Mn substituting for Co at the Σ9 (221)[1-10] symmetric tilt grain boundary in fluorite CoSi2, one solute atom per 1.27 nm² by GGA-PBEsol (remark: not checked against measurements; a lower, rearranged form isn't counted) -> min E$_{seg}$ vs. substitutional solute in bulk CoSi$_2$ (E$_{seg}$ < 0: segregation favored) -0.72 eV